β-Si3N4 (P63/m), C on Si's site, charge -3, spin 1/2, about C1 symmetry, nucleus: N with 1 C at 1.45 Å and 2 Si at 1.74 Å, 1.45 Å from the atom with the most spin
functional: r²SCAN on HSE06 geometries
remark: this charge is never the stable one; in a test radical the isotropic part was over 25% off the all-electron value
a_iso(¹⁴N): 1.55 MHz
axial part b of the ¹⁴N hyperfine interaction (A∥ = a_iso + 2b): 3.61 MHz

GaN, defect pair of a gallium monovacancy and silicon substituting for gallium, charge 0, spin 1, about C1 symmetry, nucleus: N with 3 Ga at 1.92 to 1.93 Å, with the most spin
functional: PBEsol on HSE06 geometries
remark: the ground state is unsure
a_iso(¹⁴N): 11.9 MHz
axial part b of the ¹⁴N hyperfine interaction (A∥ = a_iso + 2b): 14.8 MHz
¹⁴N nuclear quadrupole coupling constant: 2.55 MHz
Voronoi spin population of the atom: 0.658 electrons

baddeleyite-type HfO2, defect pair of silicon substituting for hafnium and nitrogen substituting for oxygen, charge 0, spin 1/2, on the O site with 4 Hf at a mean 2.20 Å, about C1 symmetry, nucleus: N with 1 Si at 1.77 Å and 3 Hf at 2.38 to 2.78 Å, part of the defect and with the most spin
functional: HSE
remark: this charge is never the stable one
a_iso(¹⁴N): 25.5 MHz
axial part b of the ¹⁴N hyperfine interaction (A∥ = a_iso + 2b): 35.6 MHz
¹⁴N nuclear quadrupole coupling constant: 4.82 MHz
ηQ: 0.83
Voronoi spin population of the atom: 0.774 electrons
site-projected net spin of s character (PAW sphere): 0.019 electrons

AlN, defect pair of a nitrogen monovacancy and oxygen substituting for nitrogen, charge -1, spin 1/2, about Cs symmetry, nucleus: N with 4 Al at 1.88 to 2.01 Å, 2.01 Å from the atom with the most spin, mean of 2 alike
functional: DD-PBE0 on HSE06 geometries
a_iso(¹⁴N): 19.5 MHz
axial part b of the ¹⁴N hyperfine interaction (A∥ = a_iso + 2b): 1.59 MHz
¹⁴N nuclear quadrupole coupling constant: 0.65 MHz
Voronoi spin population of the atom: 0.037 electrons